Calculated properties

When Rb4H3I [Pm-3m] is calculated with r2SCAN (remark: doubtful: the cell and its end members may not have kept one structure), the energy of mixing from RbI and RbH in the Fm-3m structure is 124.2 meV/atom.